{"compound": "α-cristobalite SiO2(101) with 4.9 single silanols per nm²", "system": "reaction O-H* + Si(OEt)4 → O-Si(OEt)3* + EtOH (first ligand exchange), 1.63 nm² cell", "method": "RPBE//r2SCAN+rVV10", "remark": "r2SCAN+rVV10 missed its lab check on barriers", "activation barrier (from the adsorbed state) [eV]": 1.54, "transition-state energy (relative to the separated reactants) [eV]": 1.56, "reverse barrier (from the adsorbed products) [eV]": 1.64}
{"compound": "H-covered Si(001)-2×1, strained by +1.5% in its plane", "system": "reaction GeH4(g) + H* → GeH3* + H2(g) (exchange with a surface group; the molecule's Ge atom gives one of its own H atoms to the leaving group, and takes the surface's) at a surface Si atom, 2.44 nm² cell", "method": "r2SCAN+rVV10", "remark": "not checked against measurements; a lower path may exist", "activation barrier (from the adsorbed state) [eV]": 2.13, "transition-state energy (relative to the separated reactants) [eV]": 1.93, "reverse barrier (from the adsorbed products) [eV]": 2.25, "overall barrier (largest rise from any state to a later one, desorption included) [eV]": 2.13}
{"compound": "β-Si3N4(0001) with 6.0 NH2 and 6.0 NH per nm²", "system": "etch step (*N)2(*NH)SiF + HCl(g) + NH3(g) → (*N)2SiClF···*NH2 + NH3(g) (HCl adding across the Si-N back bond (to *NH), with NH3 as the proton's relay), 1.50 nm² cell", "method": "RPBE//r2SCAN+rVV10", "remark": "r2SCAN+rVV10 missed its lab check on barriers; a higher saddle may lie on the way; the saddle covers only a later part of the step", "activation barrier (from the start of the path) [eV]": 2.96, "transition-state energy (relative to the separated reactants) [eV]": 2.41}
{"compound": "H-terminated Si0.5Ge0.5(100)-(2×1) surface with one H per dimer atom", "system": "etch step (*Ge)2(*SiH)GeH + HF(g) → (*Ge)2(*SiH)GeF + H2(g) (HF replacing H), 1.22 nm² slab cell", "method": "rev-vdW-DF2//r2SCAN+rVV10", "remark": "r2SCAN+rVV10 missed its lab check on barriers; a lower path may exist; one random arrangement of the alloy", "activation barrier (from the adsorbed state) [eV]": 1.33, "transition-state energy (relative to the separated reactants) [eV]": 1.13, "reverse barrier (from the adsorbed products) [eV]": 1.59, "overall barrier (largest rise from any state to a later one, desorption included) [eV]": 1.33}